Formula & Symmetry & System & Functional & Calculated bandgap [eV] \\
\hline
K$_2$SnAs$_2$ & Ibam & +1.6% uniaxial strain along [010] & DSH & 1.91 \\
Sc$_2$PdCu & Fm$\bar{3}$m & - & HISS & 0.00 \\
NiAuPd$_3$In & P$\bar{6}$m2 & - & r²SCAN & 0.00 \\
PuOs$_2$Si$_2$ & I4/mmm & - & mBEEF & 0.00 \\